Computed values

TlIn (R-3m, rhombohedral), (11-20) slab, 5.2 Å film
functional: r2SCAN
E_vac − EF: 3.93 eV

SrMgO₂ (Pnma, orthorhombic), (001) slab, 16.3 Å film
functional: rigid-ion Morse (force field)
surface formation energy: 1.13 J/m²

chalcopyrite AGSe
functional: PBEsol
D_calc: 5.733 g cm⁻³
average nearest-neighbor distance: 2.470 Å
lattice parameter a: 5.917 Å
unit-cell edge length c: 11.10 Å
mean bond length at the Se site for 4-fold coordination: 2.513 Å
experimental value: density = 5.84 g/cm³ (chalcopyrite, X-ray), a = 5.973, c = 10.88 Å (chalcopyrite)

ordered Zn₀.₅Cd₀.₅P₂ (F222, orthorhombic)
functional: HSE03
calculated energy band gap: 1.52 eV

CuGaPCl (R3m, rhombohedral), (11-20) slab, 5.8 Å film
functional: revPBE+D3(BJ)
conduction band minimum below the vacuum level: 4.04 eV

ordered Mg₀.₂₅Zn₀.₆₂₅Cd₀.₁₂₅O (Pm, monoclinic)
functional: WC
average volume per atom: 12.4 A^3/atom

Cs₂SnSe₃ (C2/m, monoclinic), strontium-on-cesium substitution (7-fold site), 25% Sr
functional: r2SCAN
lattice parameter a: 14.39 Å
unit-cell parameter b: 7.420 Å
unit-cell edge length c: 10.56 Å
average distance from the impurity site to the 7 nearest atoms: 3.393 Å
volume change per atom: -7.102 %

β-Sn3N4 (P63/m), (0001) surface, 6.9 Å film
functional: PBEsol
surface formation energy: 1.38 J/m²

MgLaGa (P31m, trigonal)
functional: r2SCAN
density of states within about 0.4 eV of the Fermi energy: 0.420 states/eV per atom

ordered PbZr₀.₅Ti₀.₅O₃ (Amm2, orthorhombic), neutral lithium in an interstitial position, 30-atom cell
functional: PBE
remark: doubtful: the moment doesn't fit the electron count, so bands are partly filled on this k-mesh
total spin magnetic moment of the cell: 0.850 μ_B
maximum local spin moment: 0.264 μ_B

rock-salt hafnium nitride, (110) slab, 4.8 Å film
functional: PBEsol
E_vac − EF: 3.72 eV
experimental value: HfN (Fm-3m): work function = 3.7 eV

tetragonal sodium niobate (P4/mbm, tetragonal)
functional: optB86b-vdW
remark: doubtful: it includes the strain energy of another functional's geometry
formation energy per atom: -2.72 eV/atom
experimental value: NaNbO3 (rhombic, Pbcm): formation enthalpy = -1325 kJ/mol, or -2.747 eV/atom (298 K)

LaYO₃ (lanthanum yttrium oxide) (C2/m, monoclinic), (001) slab, 17.2 Å film
functional: r2SCAN
ionization potential (IP): 5.23 eV

alpha-quartz beryllium fluoride (P3₁21, trigonal), (0001) slab, 7.0 Å film
functional: LDA
remark: doubtful: it includes the strain energy of another functional's geometry
surface formation energy: 1.05 J/m²

dyscrasite (Ag₃Sb) (Pmm2, orthorhombic), magnesium-on-silver substitution (site 3 of 3), 1 in 24
functional: r2SCAN
density of states within about 0.4 eV of the Fermi energy: 0.250 states/eV per atom

TaVNb₂O₁₀ (P1, triclinic)
functional: PBEsol+U
average volume per atom: 13.4 A^3/atom